Simulation summary

r2SCAN+rVV10 run on SiO2(101) (α-cristobalite, 4.9 single silanols/nm²), loss peak (mostly the O-H stretch of weakly hydrogen-bonded OH bonded to Si; the lower in wavenumber of 2 such) in the infrared difference spectrum (after less before, reacting groups only, field normal to the surface, 20 cm-1 line width) of the step O-SiMe3* + ZrCl4 → O-ZrCl3* + SiMe3Cl (earlier: SiMe3(NMe2) binds at O-H and loses NMe2 as HNMe2), cell area 1.6 nm² (remark: such values missed their lab check in r2SCAN+rVV10; the product may have lower forms) finished: harmonic vibrational frequency = 3696 1/cm